Computed values

| Formula | Case | Functional | Remark | Result |
|---|---|---|---|---|
| α-AlF₃(011̄2) with a single AlF₃ ad-unit | reaction Al(CH3CN)* + 3 F* → AlF3(CH3CN)(g) at the added Al atom (originally bonded to 5 F), 1.92 nm² supercell | HSE06-D3(BJ)//r2SCAN+rVV10 | not checked against measurements; a state may be metastable | desorption energy of the volatile etch product 2.52 eV |
| a-GaZnO (Ga:Zn = 2:1) | H atom (of a hydroxyl; nearest O at 0.966 and 2.51 Å; its O has Ga at 1.93 Å (which has 4 O), Ga at 2.15 Å (6 O)) at interstitial H (charge -1; as a hydroxyl; nearest metals Ga at 2.5 Å, Ga at 2.7 Å, Ga at 3.1 Å, Ga at 3.3 Å and Ga at 3.3 Å) | HSE06 on r2SCAN geometries | such values missed their lab check, which had only other elements; a learned potential made the glass; metals trap two of the electrons; includes a lasting rearrangement of the glass | C_Q(²H) 0.304 MHz; quadrupolar asymmetry 0.05 |
| clean amorphous Al₂O₃ | Si atom (bonded to 3 C and Cl) of intact adsorbed SiMe3Cl, θ = 0.90 nm⁻² | HSE06 ΔSCF on r2SCAN+rVV10 geometries | its lab check passed, but had no case like this; one small patch, and a learned potential made the glass; at best metastable, as a reacted form is lower | Si 2p3/2 core-level binding energy (CLBE, from the surface's pre-adsorption vacuum level, aligned to one measured peak) 107.54 eV |
| gas-phase abstraction Rh(MeCp)(chd) + CH3 → Rh(cyclo[C(CH2)CHCHCHCH])(chd) + CH4 | chd: 1,3-cyclohexadiene | ωB97X-D3(BJ) | - | R_C–H (reacting bond in reactant 1) 1.10 Å; Mayer bond order of the first reactant's reacting carbon–hydrogen bond 0.96; Hirshfeld charge q_Rh in reactant 1 0.33 e; Hirshfeld charge of the reaction-site C atom in the first reactant -0.11 e |